* Nb3Au in Pm-3n, no. 223, Sb(Nb) defect, 8.33% Sb doping: WC N(E) within ~0.4 eV of EF 0.965 states/eV per atom
* SrAu2ZnSn in I-4m2, no. 119: DFT-LDA N(E) within ~0.4 eV of EF 0.443 states/eV per atom
* Ta3Mn7FeAl in P3m1: MS0 N(E) within ~0.4 eV of EF 0.919 states/eV per atom, DOS spin polarization near EF 20.15 %, maximum spin magnetic moment on a single atom 1.845 μB
* Mg4CuGa in C2/c, neutral Ga-on-Mg antisite (12-fold site), 24-atom cell: HSE N(E) within ~0.4 eV of EF 0.307 states/eV per atom
* SnGe4 in C2/m, no. 12, In(Sn) defect, 1 out of 6: rSCAN N(E) within ~0.4 eV of EF 0.100 states/eV per atom
* Zr5Ir3 in P6_3/mcm, no. 193: vdW-DF-cx N(E) within ~0.4 eV of EF 0.875 states/eV per atom
* Pt2SSe2Te in Pm, no. 6, P(Te) defect (site 2 of 2), 1 out of 4: r²SCAN N(E) within ~0.4 eV of EF 0.199 states/eV per atom
* MgSc2Pd3 in P4/mmm, no. 123, neutral V(Pd) defect (next to 4 Mg, 6 Pd and 4 Sc), 24-atom host supercell: r²SCAN N(E) within ~0.4 eV of EF 0.530 states/eV per atom
* D022 TaPd3 in I4/mmm, Sn substituting for Pd (site 2 of 2), 1 in 27: SCAN+rVV10 N(E) within ~0.4 eV of EF 0.436 states/eV per atom
* HfZrTi4N6 in P3m1, no. 156: DFT-LDA N(E) within ~0.4 eV of EF 0.397 states/eV per atom
* A15 Mo3Si in Pm-3n, Cd substituting for Mo, 1 in 24: vdW-DF2 (remark: doubtful: the average over energy may be far from the value at the Fermi level itself, and can even change the other way) N(E) within ~0.4 eV of EF 0.536 states/eV per atom
* AgCuGa4 in P4/mmm, no. 123, Mg(Ag) defect, 1 out of 4: TM N(E) within ~0.4 eV of EF 0.311 states/eV per atom
* Bi2AsSe in R-3m, no. 166, neutral V(Bi) defect, 28-atom host supercell: BLYP N(E) within ~0.4 eV of EF 0.439 states/eV per atom
* famatinite Cu3SbS4, N(S) defect, 12.5% N doping: r²SCAN+SOC N(E) within ~0.4 eV of EF 0.400 states/eV per atom
* La3Rh7Au2 in C2/m, no. 12, neutral La(Rh) defect (6-fold site), 36-atom host supercell: HSE N(E) within ~0.4 eV of EF 0.514 states/eV per atom
* PdAuSn in I4mm, no. 107, Cu(Au) defect, 1 out of 9: HISS N(E) within ~0.4 eV of EF 0.280 states/eV per atom